bare Ru(0001) surface relative to amorphous HfO$_2$ with 6.7 OH nm⁻², initial uptake of trichloro(cyclopentadienyl)hafnium after the inhibitor (dimethylamino)trimethylsilane (100 Pa; a layer with a one-molecule gap in each cell wherever it stays), p$_{precursor}$ = 10 Pa | transition-state theory on rev-vdW-DF2//r2SCAN+rVV10 (no better than guessing on published processes) (remark: this method missed its lab check on sticking probabilities; first steps on ideal surfaces, not a film's selectivity; one patch of a glass that a learned potential made; this approach missed its lab check on selectivity; uptake on HfO2 is rough; uptake on Ru(0001) may be too high) | log10 of the uptake rate on Ru(0001) over that on HfO2 (150 °C) 6.9 | log10 of the uptake rate on Ru(0001) over that on HfO2 (250 °C) 6.7